Computed values

Calculations on NbVAu2 (P4/mmm) (+0.75% biaxial strain in the (110) plane) with HSE03 yield a computed band-gap energy of 0.00 eV. Calculations on In5Ni (P4/mmm) (on the lattice of Mg5Ni) with OFR2 yield a computed band-gap energy of 0.00 eV. With MS-B86bl, we obtain for tetragonal Ca₂Mg₃Y (P4/mmm) a computed band-gap energy of 0.00 eV. Measurements on ZnTe (F-43m) find a band gap of 2.26 eV (bulk). Calculations on zincblende zinc telluride with PBEsol yield a computed band-gap energy of 1.26 eV. Calculations on ZrTiSi (I4/mmm) with LDA yield a computed band-gap energy of 0.00 eV. Calculations on orthorhombic IrO₄Pd (Cmmm) (+1.5% (001) biaxial strain) with MS2 yield a computed band-gap energy of 0.00 eV. With DSH, we obtain for rhombohedral MgS₃Se₂Zn₄ (R3m) a computed band-gap energy of 3.29 eV. With r²SCAN, we obtain for LaY4LiS8 (I-4) a computed band-gap energy of 2.34 eV.